Simulation summary

1. gas-phase reaction Ta(nBu)Cl4 → TaCl4 + nBu: PBE0-D3(BJ) bond dissociation enthalpy at 298 K 211.7 kJ/mol, reaction entropy at 298 K and 1 bar 200 J/(mol K)
2. gas-phase reaction NiI → Ni + I: ωB97M(2)//PBE0-D3(BJ) (remark: spin-orbit coupling is treated only roughly; a ground state's spin is unsure) bond dissociation enthalpy at 298 K 306.0 kJ/mol
3. gas-phase reaction ZnHBr → ZnH + Br: ωB97M(2)//PBE0-D3(BJ) bond dissociation enthalpy at 298 K 402.2 kJ/mol
4. gas-phase reaction W(tBu)Cl5 → WCl5 + tBu: PBE0-D3(BJ) (remark: spin-orbit coupling is treated only roughly) bond dissociation enthalpy at 298 K 47.4 kJ/mol, reaction entropy at 298 K and 1 bar 209 J/(mol K)
5. gas-phase reaction SiH2F2 → SiH2F + F: CCSD(T)//PBE0-D3(BJ) bond dissociation enthalpy at 298 K 665.2 kJ/mol
6. gas-phase reaction Zn(CH2Ph)Cl → ZnCl + CH2Ph: ωB97M-V//PBE0-D3(BJ) (remark: this method missed its lab check) bond dissociation enthalpy at 298 K 255.5 kJ/mol, free energy change ΔG for the reaction at 298 K, 1 bar 208 kJ/mol, free energy change ΔG for the reaction at 500 K, 1 bar 174 kJ/mol, free energy change ΔG for the reaction at 700 K, 1 bar 139 kJ/mol
7. gas-phase reaction Mo(cod)(CO)4 → Mo(cod)(CO)3 + CO, cod: 1,5-cyclooctadiene: ωB97M(2)//PBE0-D3(BJ) (remark: this method missed its lab check) bond dissociation enthalpy at 298 K 159.3 kJ/mol
8. gas-phase reaction SnCpCl3 → SnCl3 + Cp: PBE0-D3(BJ) (remark: not checked against measurements) bond dissociation enthalpy at 298 K 210.4 kJ/mol, reaction entropy at 298 K and 1 bar 190 J/(mol K)
9. the gas-phase reaction SiEt(OMe)3 → SiEt(OMe)2 + OMe: r2SCAN-D4//PBE0-D3(BJ) (remark: not checked against measurements) bond dissociation enthalpy at 298 K 472.8 kJ/mol
10. gas-phase reaction Ba(thd)2 → Ba(thd) + thd, thd: 2,2,6,6-tetramethyl-3,5-heptanedionato: PBE0-D3(BJ) (remark: not checked against measurements) bond dissociation enthalpy at 298 K 468.3 kJ/mol, reaction entropy at 298 K and 1 bar 211 J/(mol K)
11. gas-phase reaction Ca(Me-amd)2 → Ca(Me-amd) + Me-amd, Me-amd: N,N'-dimethylacetamidinato: PBE0-D3(BJ) (remark: not checked against measurements) bond dissociation enthalpy at 298 K 402.9 kJ/mol, reaction entropy at 298 K and 1 bar 192 J/(mol K)
12. the gas-phase reaction AsCl2(OMe) → AsCl2 + OMe: PBE0-D3(BJ) (remark: not checked against measurements) bond dissociation enthalpy at 298 K 291.5 kJ/mol, reaction entropy at 298 K and 1 bar 171 J/(mol K)
13. gas-phase reaction TiCl4(OMe2) → TiCl4 + Me2O: ωB97M-V//PBE0-D3(BJ) (remark: not checked against measurements) bond dissociation enthalpy at 298 K 39.2 kJ/mol, free energy change ΔG for the reaction at 298 K, 1 bar -6 kJ/mol, free energy change ΔG for the reaction at 500 K, 1 bar -37 kJ/mol, free energy change ΔG for the reaction at 700 K, 1 bar -68 kJ/mol
14. gas-phase reaction PbEt3 → PbEt2 + Et: ωB97M(2)//PBE0-D3(BJ) bond dissociation enthalpy at 298 K 92.4 kJ/mol
15. gas-phase reaction MoCl4(OH) → MoCl3(OH) + Cl: r2SCAN-D4//PBE0-D3(BJ) bond dissociation enthalpy at 298 K 242.6 kJ/mol
16. gas-phase reaction Zr(NMe2)4(CO) → Zr(NMe2)4 + CO: ωB97M-V//PBE0-D3(BJ) (remark: not checked against measurements) bond dissociation enthalpy at 298 K 10.9 kJ/mol, free energy change ΔG for the reaction at 298 K, 1 bar -33 kJ/mol, free energy change ΔG for the reaction at 500 K, 1 bar -63 kJ/mol, free energy change ΔG for the reaction at 700 K, 1 bar -92 kJ/mol
17. the gas-phase reaction BH3(NH2Me) → BH3 + MeNH2: CCSD(T)//PBE0-D3(BJ) bond dissociation enthalpy at 298 K 138.0 kJ/mol
18. gas-phase reaction GaH2(CF3) → GaH2 + CF3: r2SCAN-D4//PBE0-D3(BJ) (remark: not checked against measurements) bond dissociation enthalpy at 298 K 284.3 kJ/mol
19. gas-phase reaction MoF3 → MoF2 + F: ωB97M-V//PBE0-D3(BJ) bond dissociation enthalpy at 298 K 528.5 kJ/mol, free energy change ΔG for the reaction at 298 K, 1 bar 487 kJ/mol, free energy change ΔG for the reaction at 500 K, 1 bar 459 kJ/mol, free energy change ΔG for the reaction at 700 K, 1 bar 431 kJ/mol
20. gas-phase reaction Sn(SiH3)4 → Sn(SiH3)3 + SiH3: CCSD(T)//PBE0-D3(BJ) bond dissociation enthalpy at 298 K 265.9 kJ/mol
21. gas-phase reaction AlMe2(SH) → AlMe2 + SH: r2SCAN-D4//PBE0-D3(BJ) (remark: not checked against measurements) bond dissociation enthalpy at 298 K 398.8 kJ/mol
22. gas-phase reaction SiF3(OH) → SiF2(OH) + F: CCSD(T)//PBE0-D3(BJ) bond dissociation enthalpy at 298 K 687.7 kJ/mol
23. the gas-phase reaction SiCl2(NH2)2 → SiCl2(NH2) + NH2: CCSD(T)//PBE0-D3(BJ) (remark: not checked against measurements) bond dissociation enthalpy at 298 K 466.3 kJ/mol
24. gas-phase reaction PH2(hmds) → PH2 + hmds, hmds: bis(trimethylsilyl)amido: r2SCAN-D4//PBE0-D3(BJ) (remark: not checked against measurements) bond dissociation enthalpy at 298 K 302.7 kJ/mol